DFT results

We ran r2SCAN+rVV10 on an isolated slab of 6 cation layers cut parallel to the (001) plane of β-Ga2O3 (space group C2/m) (indexed on a 12.2 × 3.0 × 5.8 Å cell, 2×1 cell, with 1 × (3 O replaced by 2 N) on each face per 37 Å² cell) (remark: not checked against measurements) and found that its surface stress f_xx (x along the 6.08 Å cell edge, tensile > 0) is -0.65 N/m, its surface stress in the in-plane direction orthogonal to the 6.08 Å edge of the surface cell (positive values tensile) is 0.98 N/m and its absolute off-diagonal component of the surface stress tensor, with one axis along the 6.08 Å cell edge is 0.16 N/m.